Computed values

[TASK] O vacancy plus H close to the interface between monoclinic-phase HfO2(001) and amorphous SiO2, 2.5 Å into the monoclinic HfO2 from interface 1 (remark: one site in one model; a metastable level in HSE06; includes a wider rearrangement of the stack; the same calculation in HSE06 missed its lab check): E(0/-1) − Ev, m-HfO2 = 4.21 eV